Calculated properties

According to rVV10, Ga3InTe2S2 in #156 (remark: without LO-TO splitting) has a highest Γ-point phonon frequency of 275 cm⁻¹.
According to PET-OMAD-S (machine-learned potential), Pb3CdTe4 in Pmmm (+2% biaxial strain in the (001) plane, other dimensions held) has an elastic strain energy of 7.181 meV atom⁻¹ and an average in-plane normal stress (+ tensile, − compressive) of 1.714 GPa.